{"formula": "amorphous SiO2 with 4.1 OH per nm²", "case": "band of the bend of OH bonded to Hf and Si (one mode per cell) at the reacting site before the step O-H* + O-HfBr3* → (O)2HfBr2* + HBr (earlier: HfBr4 binds at O-H and loses Br as HBr), 1.5 nm² cell", "xc": "DFT (PBEsol)", "remark": "such values missed their lab check in r2SCAN+rVV10; one small patch, and a learned potential made the glass", "harmonic wavenumber [1/cm]": 1153}